Q: What does DD-PBE0 on r²SCAN+rVV10 geometries give for orthorhombic sodium tantalum oxide (space group Pnma)?
A: The calculated bandgap is 4.5 eV.
Experiment gives NaTaO3 (Pnma) a band gap of 4.0 eV (perovskite, approximate).

Q: What does HSE06 on r²SCAN+rVV10 geometries give for Y,Ti-codoped polar orthorhombic (Pca2_1) HfO2 with Y on 6.25% and Ti on 3.12% of the cation sites and compensating vacancies on 1.56% of the O sites (unstressed, one Hf29Y2TiO63 SQS, +P to −P along the lowest unconstrained path located, 32 f.u. switched)?
A: The calculated bandgap (at the transition state) is 4.9 eV.

Task: estimate the PBEsol result for Si-substituted Pca2₁ HfO2, 6.25% of cation sites (polar-phase (001) in-plane lattice, ε∥ = 0%, this phase in its lowest-energy epitaxial orientation, single quasirandom Hf30Si2O64 supercell) (remark: not checked against measurements).
Answer: calculated bandgap (counting any defect levels) 4.3 eV

Task: estimate the HSE06 on r²SCAN+rVV10 geometries result for AlN, layered hexagonal, buckling suppressed by constraint, cation-site dopants Mg (8.33%) and Ti (8.33%) (epitaxially strained to the (0001) plane of the wurtzite phase at -3% biaxial strain, single Al40Mg4Ti4N48 SQS) (remark: this method missed its lab check).
Answer: calculated bandgap (counting any defect levels) 2.4 eV